Computed values

formula  space group  system  method  remark  energy of formation [eV]
V5RuSi2  P-4m2  neutral V vacancy (site 2 of 2), 32-atom cell, from the pure elements  PET-OMat-S (machine-learned potential)  -  2.47
Cd3Hg4ZnS8  Pm  neutral point defect Cu_i, 32-atom cell, from the pure elements  HSE  doubtful: it includes the strain energy of another functional's geometry  1.57
Mn6N  C2/m  neutral point defect H_i, 28-atom cell, Mn-rich  HSE  doubtful: it includes the strain energy of another functional's geometry  0.35
NaLiSiH6  P312  neutral Li vacancy, 72-atom cell, from the pure elements  HSE  doubtful: it includes the strain energy of another functional's geometry  3.95
FeCo2PtN  P4/mmm  neutral Fe-on-Pt antisite, 30-atom cell, from the pure elements  GGA-PBEsol  -  0.37
SnGe4Si  P1  neutral point defect V_Sn (next to 4 Ge), 24-atom cell, from the pure elements  SCAN  doubtful: it includes the strain energy of another functional's geometry  2.47
Hf2Zr2TaS10  P-3m1  neutral point defect V_Zr, 45-atom cell, from the pure elements  SevenNet-0 (machine-learned potential)  doubtful: it includes the strain energy of another functional's geometry  8.51
Al5As4Sb  Cm  neutral point defect V_As (site 4 of 4), 50-atom cell, from the pure elements  HSE  doubtful: it includes the strain energy of another functional's geometry  4.48
Y8NSe3S3  R-3m  neutral point defect Y_i, 30-atom cell, from the pure elements  GGA-PBEsol  -  2.59
La2Pt3AuSi4  P-4m2  neutral Pt-on-Si antisite (site 1 of 3), 30-atom cell, from the pure elements  HSE  doubtful: it includes the strain energy of another functional's geometry  1.34
In3Al2As5  C2/m  neutral point defect V_In (site 2 of 2), 30-atom cell, from the pure elements  r2SCAN+rVV10  -  1.63
cadmium indium selenide  I-42m  neutral point defect V_Cd, 28-atom cell, from the pure elements  HSE  doubtful: it includes the strain energy of another functional's geometry  3.02
Ag2CuAl2  R-3m  neutral point defect V_Al, 35-atom cell, from the pure elements  PET-MAD-S 1.6 (machine-learned potential)  -  1.06
Ca5MgZn2  Fmmm  neutral point defect Zn_Mg, 32-atom cell, from the pure elements  r²SCAN  -  -0.28
SnClBr  Pnma  neutral Cl interstitial, 24-atom cell, from the pure elements  MACE-MPA-0 (machine-learned potential)  doubtful: it includes the strain energy of another functional's geometry  0.82
Ge2C  P21  neutral Ge vacancy (next to 4 Ge), 24-atom cell, Ge-rich  GGA-PBEsol  -  0.25